First-principles data

With r2SCAN+rVV10, we obtain for single Au atom on freestanding pristine hexagonal bilayer SiO2 (at its final position after adsorption) (remark: this method missed its lab check) a distance from the sheet's mid-plane of 4.00 angstrom. Calculations on Co substituting for Si at the coincidence interface of Si-terminated CoSi2(111) with two sheets of graphene (Γ_antisite = 1/(1.10 nm²), surface cells 3:7, twist θ = 10.9°, graphene strain ε = 0.1% and 0.1%) with r2SCAN+rVV10 (remark: not checked against measurements; an idealized interface, with no sites tried inside the graphene) yield a free-surface segregation energy of an antisite atom from a substitutional site in bulk CoSi2 to the CoSi2 fracture surface (negative if bound) of -0.95 eV. Calculations on β-Ga2O3 (C2/m) containing Mo_Ga defects at 6.3×10²⁰ cm⁻³ (1.67% of all Ga sites) (dopants: neutral and periodic, site neighbors: 6 O, lattice: undoped r2SCAN, SOC: off) with r²SCAN (remark: not checked against measurements) yield a net magnetic moment per dopant of 3 μB, a spin magnetic moment at the Mo site of 2.51 μB and a magnetic moment on the atoms neighboring Mo of 0.12 μB. With r2SCAN+rVV10, we obtain for tetragonal (P42/nmc) ZrO2 with Bi on 12.5% of the cation sites and compensating vacancies on 3.12% of the O sites (stress-free, one quasi-random Zr28Bi4O62 cell) (remark: not checked against measurements; the tetragonal cell is distorted, and is tetragonal only on average) a mean optical dielectric constant of 5.28. With ωB97M-V without VV10//ωB97X-D3(BJ), we obtain for gaseous Al(OEt)3 (name: triethoxoaluminium) (remark: not checked against measurements) an isotropic static electronic polarizability of 16.3 Å3. With rev-vdW-DF2//r2SCAN+rVV10, we obtain for the reaction PH3(g) → PH2* + H* (dissociative adsorption; PH2 goes to the Ge atom and H to the Sn atom) at the two atoms of one dimer (bare Ge and bare Sn) on clean Ge(001)-2×1 (2.56 nm² cell) (remark: not checked against measurements) an adsorption energy before reaction (negative if bound) of -0.86 eV and an energy of the product relative to the separated reactants of -0.84 eV. Calculations on a C atom (bonded to H, C and N; 0.5 Å below the adsorbate-free surface's top heavy atom) of intact adsorbed imidazole on non-crystalline HfO2 carrying 6.7 OH per nm² of surface (at a coverage of 0.84/nm²) with r2SCAN ΔSCF on r2SCAN+rVV10 geometries (remark: not checked against measurements; one small patch, and a learned potential made the glass) yield a core-level C 1s binding-energy shift (relative to C bonded to H, C and N in gaseous imidazole, 1.37 and 1.37 Å from its heavy neighbours) of -0.74 eV, an initial-state part of the C 1s shift (relative to C bonded to H, C and N in gaseous imidazole, 1.37 and 1.37 Å from its heavy neighbours) of 0.57 eV and a final-state (screening) part of the C 1s shift (relative to C bonded to H, C and N in gaseous imidazole, 1.37 and 1.37 Å from its heavy neighbours) of -1.31 eV. Calculations on bis(ethylcyclopentadienyl)ruthenium adsorbed on a full inhibitor layer of (dimethylamino)trimethylsilane (bound by SiMe3(NMe2) + H* → SiC3H9* + C2H7N; 2.8 per nm²) on non-crystalline SiO2 with 4.1 surface OH groups per square nanometer (1.45 nm² surface unit cell, gas-phase pressure of 10 Pa) with transition-state theory on ωB97M-V//r2SCAN+rVV10 (remark: not checked against measurements; one patch of a glass that a learned potential made; the slab has a lower form; with estimated vibrations) yield a log₁₀ of the equilibrium fractional surface coverage of the undissociated molecule at 250 °C, reactions excluded of -7.7. With binary-encounter-Bethe (BEB) theory on Hartree-Fock orbitals with an ωB97M-V threshold, we obtain for gaseous B(OiPr)2 (name: diisopropoxoboron) (remark: not checked against measurements) a 8 eV total electron ionisation (EI) cross-section of 0.0780 Å², a 10 eV total electron ionisation (EI) cross-section of 0.341 Å², a 12 eV total electron ionisation (EI) cross-section of 0.580 Å², a 15 eV total electron ionisation (EI) cross-section of 1.68 Å², a 20 eV total electron ionisation (EI) cross-section of 5.67 Å² and a 30 eV total electron ionisation (EI) cross-section of 12.2 Å². Calculations on the etch step *MoOF3 + *F → MoOF4(g) (the Mo is an adatom, and takes F from the terrace) on Mo(110) with 3.6 F per nm² on its terrace (1.12 nm² cell) with r2SCAN+rVV10 (remark: not checked against measurements; a lower path may exist; other bonds change too; the saddle may be that of another motion) yield an activation energy barrier of 1.31 eV, a reverse activation energy from the adsorbed products of 1.07 eV and an overall activation energy with desorption included, taken as the largest climb from any state to a later one of 4.79 eV. Calculations on gaseous RuOF2 (name: difluorooxoruthenium) with ωB97M-V without VV10//ωB97X-D3(BJ) (remark: not checked against measurements) yield an isotropic static electronic polarizability of 5.57 Å3. Calculations on Al in an interstitial position in zinc-blende ZnSe in F-43m, cubic with DD-RSH-CAM + a hydrogenic model with r2SCAN's band mass (remark: a lower state may be missing; the guest may have taken a host atom's site; this method missed its lab check) yield a trap level E_t − E_v (+/0) of 3.06 eV and a donor ionization energy (+/0) of 0.02 eV. With r2SCAN-D4/SMD//B3LYP-D4 with no outer waters, we obtain for the aqueous half-reaction [Cu(OH)4]⁻ + H⁺ + e⁻ ⇌ [Cu(OH)3(H2O)]⁻ (remark: the same calculation in ωB97M-V/SMD missed its lab check; the method's mean absolute error on like measurements is 0.26 V) a standard half-cell reduction potential versus SHE of 0.81 V. With ωB97M-V with measured sublimation enthalpies and rev-vdW-DF2's formation energy of the solid, we obtain for the reaction 3 Ir(EtCp)(cod)(g) + 5 SiH2I2(g) → Ir3Si5(s) + 3 cyclo[C(CHCH3)CHCHCHCH](g) + 3 CHCCCH(g) + 6 C2H2(g) + 31/2 H2(g) + 10 I(g) (cod: 1,5-cyclooctadiene) (remark: this method missed its lab check) a ΔH_298K for the reaction of 42.08 eV. Calculations on a neutral W atom interacting with a neutral Au atom in vacuum (lowest state found, referenced to the free atoms) with scalar-relativistic PBE0 (remark: not checked against measurements) yield an interaction energy ΔE_int at 0.45 Å of 7689.0 eV, an interaction energy ΔE_int at 0.5 Å of 5387.4 eV, an interaction energy ΔE_int at 0.6 Å of 2739.2 eV, an interaction energy ΔE_int at 0.7 Å of 1507.3 eV, an interaction energy ΔE_int at 0.8 Å of 865.8 eV and an interaction energy ΔE_int at 0.9 Å of 512.7 eV. Calculations on a Ta-on-Al substitution in wurtzite AlN (net charge +2 e) with r²SCAN yield a Ta–N interatomic distance (3 closest N neighbours) of 1.94 angstrom, a Ta–N stretching force constant for the 3 nearest N neighbors of 20.6 eV/Å², a separation between tantalum and its 4th closest neighboring nitrogen atom of 1.95 angstrom and a Ta–N stretching force constant for the 4th nearest N atom of 18.3 eV/Å². Calculations on a Ga atom (bonded to 4 O; 2.38 Å from the defect) at interstitial H (charge -1; as a hydroxyl; nearest metals Ga at 2.4 Å, Ga at 2.4 Å, In at 2.6 Å, In at 2.6 Å and Ga at 3.0 Å) in amorphous oxide with a metal composition of In:Ga:Zn = 1:3:2 with LAK on r2SCAN geometries (remark: such values missed their lab check; a learned potential made the glass; it may ionize in a larger cell; metals trap two of the electrons, and in HSE06 such forms are almost never as stable as charge +1) yield a C_Q (e²qQ/h) of ⁷¹Ga of -15.6 MHz. With ωB97M-V//r2SCAN+rVV10, we obtain for the reaction Mg* + 2 H(Me2amd)(g) → Mg vacancy holding 2 H + Mg(Me2amd)2(g) (Me2amd = N,N'-dimethylacetamidinate) at a top Mg atom (originally bonded to 5 O) on bare MgO(100) (1.41 nm² cell) (remark: r2SCAN+rVV10 missed its lab check on which materials etch) a ΔE_rxn per atom removed (overall reaction) of 1.73 eV. Calculations on a P-on-Ga substitution in monoclinic Ga2O3 (q = +2 defects at 1x10^20 cm^-3 on fourfold (tetrahedral) Ga sites, ignoring scattering from mobile carriers) with PBEsol (partly with r2SCAN force constants) + T-matrix and Boltzmann transport (remark: the same calculation in r2SCAN missed its lab check on dopants that give free carriers) yield an average inverse relaxation time for phonon-defect scattering at 1.5 THz (mass term only) of 0.14 ns⁻¹, an average inverse relaxation time for phonon-defect scattering at 2 THz (mass term only) of 0.53 ns⁻¹, an average inverse relaxation time for phonon-defect scattering at 3 THz (mass term only) of 2.9 ns⁻¹, an average inverse relaxation time for phonon-defect scattering at 4 THz (mass term only) of 13 ns⁻¹ and an average inverse relaxation time for phonon-defect scattering at 6 THz (mass term only) of 27 ns⁻¹. Calculations on Li in an interstitial position in diamond cubic Si (defect charge +1, local symmetry Td) with HSE06 at r2SCAN's lattice yield an average Li–Si bond length (4 bonds of the defect Li, 64-site supercell, single k-point) of 2.437 angstrom. Calculations on a complex of a B-on-Si substitution and a B-on-C substitution in 4H-SiC in P63mc, hexagonal (4H polytype, charge -1, spin 1/2, on the hexagonal site of Si and the quasi-cubic site of C, about Cs symmetry, nucleus: Si with 4 C at 1.89 to 1.92 Å, 3.05 Å from the atom with the most spin) with DD-PBE0 on HSE06 geometries (remark: the isotropic part lacks core polarization) yield an isotropic part of the ²⁹Si hyperfine tensor of -10.7 MHz and an axial component b of the ²⁹Si hyperfine tensor (A∥ = a + 2b) of -2.47 MHz. With PBEsol ΔSCF on r2SCAN+rVV10 geometries, we obtain for an S atom (in F3S; bonded to 3 F, and to Ru of the surface) of reacted SF4 (split into F3S (on Ru) and F (on Ru)) on Ru(0001) slab with an ordered (2×2) overlayer of O adatoms in threefold hcp positions (¼ monolayer) (at a coverage of 0.99/nm²) (remark: its lab check passed, but had no case like this; other products may be lower) a S 2p3/2 core-level binding energy (CLBE, Fermi-level reference, aligned to one measured peak) of 166.97 eV. Calculations on outward migration of atomic hydrogen at the silicon-terminated (111) surface of CoSi2 (H_sub → H_ads at 2.0 atoms nm⁻², minimum-energy sites, subsurface site taken within the first 2.58 Å) with r2SCAN+rVV10 on rescaled rev-vdW-DF2 geometries (remark: not checked against measurements; the thin clean slab is slightly more stable with its upper planes slid) yield an overall activation barrier E_a (not ZPE-corrected) of 0.14 eV. With PBEsol, we obtain for monoclinic (P21/c) ZrO2 with Ba on 6.25% of the cation sites and compensating vacancies on 3.12% of the O sites (stress-free, one quasi-random Zr30Ba2O62 cell) a mean static k value at fixed strain of 21.3, a smallest principal component of the clamped static dielectric tensor of 17.6, an intermediate principal static dielectric constant (strain-clamped) of 23.0 and a largest principal low-frequency dielectric constant, clamped (fixed strain) of 23.3.